Calculated properties

We ran DFT-LDA on MnLaSi (P4/nmm, tetragonal) (spins alternating (001) planes) (remark: doubtful: it includes the strain energy of another functional's geometry) and found that its energy referenced to the solution from a ferromagnetic initial guess is 7.07 meV per Mn atom.

We ran DFT (PBEsol) on manganese dioxide (Pa-3, cubic) (no spin) and found that its energy referenced to the solution from a ferromagnetic initial guess is 464.1 meV per Mn atom.

We ran LAK on Mn2Sb (P4/nmm) (spins alternating (110) planes) (remark: doubtful: it includes the strain energy of another functional's geometry) and found that its energy referenced to the solution from a ferromagnetic initial guess is -9.80 meV per Mn atom.

We ran DFT (PBE) on Mn2SrBaO6 (P-6m2, hexagonal) (no spin) and found that its energy referenced to the solution from a ferromagnetic initial guess is 635.6 meV per Mn atom.